Formula	Space group	System	Method	Remark	Result
Cs2CaCd2S4	C2/m	-	PET-OMAD-S (machine-learned potential)	-	lowest q = 0 optical phonon frequency ν_opt (minus sign if imaginary) 41.86 cm-1
Sr2SnBiO6	Fm-3m	-	AM05	doubtful: it includes the strain energy of another functional's geometry	formation energy from the elements -1.86 eV atom⁻¹
La4Y4Sc	I4/mmm	-	PET-MAD-S 1.6 (machine-learned potential)	-	volume per atom 34.1 A^3/atom
Mn4AlC2As (11-20)	P-6m2	7.3 Å thick film	r2SCAN meta-GGA	-	N(E) within ~0.2 eV of EF 0.478 states/eV per atom; spin polarization around the Fermi energy -1.33 %; largest single-site spin moment (m_max) 2.925 μB
SrNi2Si2N (100)	I4/mmm	7.6 Å thick film	vdW-DF2	-	N(E) within ~0.2 eV of EF 0.415 states/eV per atom
Co3NiAl4	P4/mmm	neutral aluminum monovacancy (V_Al) (next to 8 Co), 32-atom supercell	r2SCAN+rVV10	-	N(E) within ~0.4 eV of EF 0.407 states/eV per atom; spin polarization around the Fermi energy 18.12 %; largest single-site spin moment (m_max) 0.419 μB
V2Pd2C	R-3m	neutral B interstitial, 35-atom cell, from the pure elements	HSE06 hybrid DFT	doubtful: it includes the strain energy of another functional's geometry	defect formation energy -0.52 eV
ordered AgAlSe0.5S1.5	C2	-	DFT (PBEsol)	-	formation energy from the elements -0.71 eV atom⁻¹
ordered Zr0.5Ti0.5SeTe	-	neutral selenium monovacancy (V_Se) in a sheet, 36-atom supercell	r2SCAN meta-GGA	-	WF 4.93 eV
IrCo2Ga (110)	F-43m	4.1 Å thick film	PBEsol+SOC	-	WF 4.86 eV
Y4RhAl	F-43m	gold dopant on a rhodium site (Au_Rh), 1/4 substitution	r2SCAN meta-GGA	-	ΔE_sub 0.22 eV
TaPt12In3	P4/mmm	zinc dopant on an indium site (Zn_In) (site 1 of 2), 1/6 substitution	r2SCAN+SOC	-	N(E) within ~0.4 eV of EF 0.510 states/eV per atom